We ran PBE+D3(BJ) on NbWS2Te2 (P-6m2) and found that its a is 3.383 angstrom, its lattice parameter c is 12.70 angstrom, its density is 7.867 g/cm^3, its mean distance to the closest neighbouring atom is 2.600 angstrom, its distance from sulfur to the closest atom in its first coordination shell is 2.484 angstrom and its d_max from S to its first coordination shell is 2.484 angstrom.
When monoclinic ordered GaAs0.75P0.25 (Cm) is calculated with DFT (PBEsol), the a is 14.70 angstrom, the lattice constant b is 3.953 angstrom, the lattice parameter c is 6.836 angstrom, the density is 5.048 g/cm^3, the mean distance to the closest neighbouring atom is 2.405 angstrom and the lattice angle β of the conventional cell is 117.7 deg.
When Ge2Sb2Se2Te3 (Cm) (+0.75% biaxial strain in the (100) plane) is calculated with DFT (PBEsol), the a is 13.13 angstrom, the lattice constant b is 5.882 angstrom, the lattice parameter c is 9.344 angstrom, the density is 6.057 g/cm^3, the mean distance to the closest neighbouring atom is 2.748 angstrom and the distance from selenium to the closest atom in its first coordination shell is 2.527 angstrom.
We ran DFT (r2SCAN) on rhombohedral Mo3Sb2 (R-3m) and found that its a is 5.794 angstrom, its lattice parameter c is 20.21 angstrom, its density is 9.008 g/cm^3, its mean distance to the closest neighbouring atom is 2.755 angstrom, its distance from molybdenum to the closest atom in its first coordination shell is 2.690 angstrom and its d_max from Mo to its first coordination shell is 3.073 angstrom.